Calculated properties

* Pm-3m TlBr(100) on I-42m Cu2CdSiTe4(001): r²SCAN+rVV10 with HSE06 band edges (remark: this method missed its lab check) Ec(film) - Ec(substrate) 0.32 eV